Calculated properties

Calculations on C₂H₂ on Si-terminated NiSi₂(111) with 15.6 preadsorbed Si atoms per nm² (supercell area of 1.15 nm²) with rev-vdW-DF2 (remark: the surface itself rearranges; the layer rearranges into a lower form than its reference) yield a minimum bond length from adsorbed-species carbon to surface silicon of 1.89 angstrom, a carbon–hydrogen bond length in the adsorbate of 1.10 angstrom and a carbon–carbon bond length in the adsorbate of 1.36 angstrom. With r2SCAN with HSE06 band edges, we obtain for the point defect Bi_S in S₃SeZn₄ in P4̄3m (ordered alloy) (remark: spin-orbit coupling matters here, and is left out; the host's gap may be too narrow; this method missed its lab check) a double donor level (2+/+) above Ev of 0.31 eV, a double donor level (2+/+) below Ec of 2.72 eV, a donor level (+/0) above Ev of 1.16 eV, a donor level (+/0) below Ec of 1.87 eV, an acceptor level (0/-) above Ev of 1.69 eV and an acceptor level (0/-) below Ec of 1.34 eV. Calculations on the second transition state in the aqueous cleavage of the Ge-Si bond of Ge(OH)3-SiH3 (a cluster model of SiGe) by HF2⁻ with NH4⁺ (3 further explicit waters, etchant at 1 mol/L, its parts already together, associative path; at this point: Ge-Si breaks and 2 H transfers) with B3LYP-D4/C-PCM yield a Ge(central)–Si(leaving) bond length of 3.638 angstrom and a modulus of the imaginary frequency ωi of 75 cm^-1. Calculations on chemical (antisite) disorder in Al₃Zr₄ in P6/mmm (long-range order parameter S = 0.01, with 1 fully ordered and 0 fully disordered) with r2SCAN on PBEsol geometries (remark: the lattice partly rebuilt itself on relaxing; a cell changed shape, which a film might not allow) yield an electronic density of states at the Fermi energy, N(EF) of 0.75 states/(eV atom) and an E − E_perfect per atom of 0.264 eV/atom. With r²SCAN, we obtain for the point defect Al_Sn in rutile O₂Sn (spin-polarized, total moment 1 μB at charge state 0 and 0 μB at charge state -1) (remark: such energies were too low in their lab check) a vertical emission energy for radiative electron capture at charge state 0 of 1.19 eV and a vertical photoionization energy for hole emission from charge state 0 of 0.59 eV. With RPBE//rev-vdW-DF2, we obtain for SiH₂I₂(ad) → SiHI₂(ad) + H(ad) on Ni-terminated δ-Ni₂Si(100) (axis lengths b < a < c) with Ni precoverage 22.9 nm⁻² (supercell area of 1.05 nm²) (remark: an adsorbed state may be short-lived; the saddle is mainly another motion than the bond's breaking; further bonds break past the saddle) a reverse reaction barrier with respect to separately adsorbed products of 1.94 eV. Calculations on the (Sn_In + V_In) complex in cubic In₂O₃ (at In sites with 6 O neighbors (average 2.18 Å) and 6 O neighbors (average 2.19 Å), spin moment 1 μB in the -1 charge state and 0 μB in the -2 charge state, with the -2 charge state in a metastable structure) with HSE (remark: one charge is never the lowest (negative U)) yield a ΔQ (-1/-2) of 2.59 amu^½ Å and a ΔR_max between charge states -1 and -2 of 0.12 angstrom. Calculations on La-doped polar orthorhombic Hf₀.₅Zr₀.₅O₂ (Pca2₁) with La on 12.5% of cation sites and charge-compensating vacancies on 3.12% of O sites ((111) film, 0% biaxial strain, Hf₁₄Zr₁₄La₄O₆₂ SQS cell, homogeneous polarization switching via Pbcm with O crossing the cation planes) with GGA-PBEsol (remark: not checked against measurements; includes an atom's hop to another site) yield a ΔEsw (switching barrier) of 174.1 meV per formula unit, an E_reversed − E_initial (dopants fixed in place) of 49.3 meV per formula unit and a Psp (half the switching charge along c) of 73.7 μC cm⁻². With PBEsol on r2SCAN geometries, we obtain for W diffusing by the vacancy mechanism in B₂Ta in P6/mmm (substitutional on the Ta site, paired with V_Ta) (remark: not checked against measurements) a vacancy–solute binding energy, positive for attraction of 0.17 eV. With r2SCAN+rVV10, we obtain for BF₃ adsorbed on fluorinated anatase TiO₂(101), with 5.2 terminal F and 5.2 bridging F per nm² (associative (non-dissociative) adsorption at 0.86 nm⁻²) a nearest nonbonded approach of adsorbate B to surface F of 2.53 angstrom and a largest Δr(B–F) upon adsorption of 0.008 angstrom. Calculations on the aqueous equilibrium [Ir(H2O)6]³⁺ + C5H7O2⁻ ⇌ [Ir(C5H7O2)(H2O)4]²⁺ + 2 H2O (ligand, in any protonation state: acetylacetonate) with LC-ωPBE-D3(BJ)/SMD//B3LYP-D4 with no outer waters (remark: the same calculation in ωB97M-V/SMD missed its lab check; the method's mean absolute error on like measurements is 10.4 log units) yield a common logarithm of the equilibrium binding constant at 25 °C of 29.5. Calculations on a Ga atom (bonded to 5 O at 1.84 to 2.08 Å) in amorphous InGaZnO_x (In/Ga/Zn molar ratio 5/1/6) (pristine, quenched model 5) with r2SCAN with semicore states (remark: such values missed their lab check; a learned potential made the glass) yield a ⁷¹Ga NMR quadrupolar coupling parameter C_Q of 13.1 MHz. Calculations on the reaction PH2* → PH* + H* (decomposition of an adsorbed fragment; the group's H moves to a surface As atom that is three or more bonds from its site) at two bonded surface atoms (In-PH2 and As-H) on otherwise adsorbate-free InAs(110) surface (1.57 nm² supercell) with transition-state theory on RPBE//r2SCAN+rVV10 (remark: r2SCAN+rVV10 missed its lab check on barriers; the surface rearranged as it relaxed) yield a log10 k (k in s⁻¹) at 400 °C of 0.4, a log10 k (k in s⁻¹) at 550 °C of 2.4 and a log10 k (k in s⁻¹) at 700 °C of 3.8. Calculations on the point defect Pd_Ca in CaF₂ in Fm3̄m with HSE (remark: this charge state isn't settled) yield a nearest-neighbour Pd–Ca distance, charge state -4 of 2.79 angstrom and an off-centre displacement of the Pd atom at charge -4 of 1.23 angstrom. With HSE06 on r2SCAN geometries, we obtain for an O atom (bonded to 1 In, 2 Ga and 1 Zn; 2.82 Å from the defect) at an O vacancy (charge 0; the missing O was bonded to 2 In and 1 Zn; nearest metals In at 1.9 Å, Zn at 2.3 Å, Zn at 2.6 Å, In at 2.7 Å and Zn at 3.2 Å) in amorphous InGaZnO_x (In/Ga/Zn molar ratio 2/1/2) (remark: such values missed their lab check; a learned potential made the glass; it may ionize in a larger cell) a NQCC C_Q for ¹⁷O of 2.31 MHz. Calculations on one impact of a neutral 50 eV Ar atom on β-Si₃N₄(0001) surface with 6.0 OH/nm² and 6.0 NH/nm² (incident along the normal, on a line that passes 1.51 Å from H 1.1 Å above the top and 0.44 Å from H 0.5 Å above the top, slab at 0 K, at the moment of the greatest force on the projectile) with r²SCAN (remark: not checked against measurements; one trajectory, not a mean) yield a system potential energy measured from that of the unperturbed target and the free projectile of 15.52 eV. With HSE, we obtain for an N atom (bonded to 3 Si at 1.72 to 1.76 Å; 2.7 Å from the defect's centre; 0.3 Å into the amorphous SiO2 from the interface) at a regular Si-Si bond with added NH (charge 0; 0.8 Å into the Si from the interface) in a stack of SiO₂/Si(001) structure after nitridation (remark: one small model of the interface) a ground-state intrinsic atomic orbital charge q_IAO of N of -1.12 e. Calculations on antipolar orthorhombic (Pbca) Hf0.5Zr0.5O2 with La on 6.25% of the cation sites and Ta on 6.25% of the cation sites (clamped to the polar phase's (001) plane at -2% biaxial strain, in its own lowest orientation, one quasi-random Hf14Zr14La2Ta2O64 cell) with r2SCAN+rVV10 yield an average Bader charge of La of 2.15 e, an average Bader charge of Hf of 2.73 e, an average Bader charge of Zr of 2.69 e, an average Bader charge of Ta of 3.04 e and an average Bader charge of O of -1.35 e. With ωB97M-V//r2SCAN+rVV10, we obtain for the reaction Sn(SCH3)* + 3 F* → Sn vacancy + SnF3(SCH3)(g) at a top Sn atom (originally bonded to 6 F) on SnF4(001) (1.65 nm² cell) (remark: not checked against measurements) an energy cost of releasing the etch product from the surface into the gas phase of 4.44 eV. With PBEsol ΔSCF on HSE06 geometries, we obtain for a C atom (bonded to 3 Si at 1.77 to 1.78 Å; 2.1 Å from the defect's centre; 5.7 Å into the 4H-SiC from the interface at the C face (000-1) of 4H-SiC) (the lower in binding energy of 2 such) at a Si vacancy (charge -3; spin moment 1 μB; 6.4 Å into the 4H-SiC from the interface at the C face (000-1) of 4H-SiC) in a stack of SiO₂/4H-SiC stack with (0001) and (000-1) interfaces (remark: atoms' shifts narrowly missed their lab check; one small model of the interface) a C 1s core-level shift in the initial-state approximation, relative to the average for atoms inside the 4H-SiC in the absence of the defect of -2.46 eV and a screening contribution to the C 1s binding-energy shift, referenced to the average peak position inside the 4H-SiC without the defect of -0.40 eV. With HSE06 on r2SCAN geometries, we obtain for 3C-SiC (F-43m) with Mg on 3.12% of the Si sites (1.5×10²¹ cm⁻³) (periodic array of neutral dopants, at the undoped r2SCAN lattice, no spin-orbit coupling) (remark: not checked against measurements) an unfolded valence-band dispersion velocity relative to the undoped valence band, at the energy where one hole per dopant would be accommodated of 0.89, a Bloch character retained by the unfolded valence band at the energy to which one hole per dopant would empty it of 68 %, a Mg character of the VB at the one-hole-per-dopant Fermi level of 1.1 % and a fraction of undoped valence-band states on the atom that the dopant replaces, at EF for one hole per dopant of 0.9 %. With a mean-field microkinetic model on r2SCAN+rVV10//rev-vdW-DF2 (worse than guessing on published processes), we obtain for thermal ALD of ScSi on Sc/Si-terminated ScSi(010) (axes c < a < b) from Sc(N(CH3)2)3, then SiH3CH3 (doses: 10 Pa for 2 s then 100 Pa for 10 s, with 5 s purges) (remark: this model missed its lab check; the model has no silicide that is richer in Si; growth from the precursor alone may be false; the model has no sink for the precursor's carbon, so any that stays limits growth; saturation is unsure, as dense layers rebuild the surface; no growth of ScSi, with solid SiC favoured; that may be false, as this functional puts deposition too far uphill) a net growth per cycle of scandium at a deposition temperature of 100 °C of 0.00 atoms/nm², a net growth per cycle of scandium at a deposition temperature of 200 °C of 0.00 atoms/nm², a net growth per cycle of scandium at a deposition temperature of 300 °C of 0.00 atoms/nm² and a net growth per cycle of scandium at a deposition temperature of 400 °C of 0.013 atoms/nm². With r2SCAN+rVV10, we obtain for a single In adatom at an A step (with a square microfacet) of Hf(0001) (remark: the slab's magnetism may be an artefact) a step attachment energy at the ascending step edge, relative to the terrace (negative if bound to the step) of -0.611 eV. Calculations on the reaction SiCl4 → SiCl3* + Cl* (dissociative adsorption) on bare TiN(100) (1.16 nm² cell) with rev-vdW-DF2//r2SCAN+rVV10 (remark: not checked against measurements) yield a pre-reaction adsorption energy, negative when bound of -1.91 eV, a reaction energy ΔE, separated reactants → product of -2.17 eV and an E(product, best site found) − E(separated reactants) of -2.38 eV.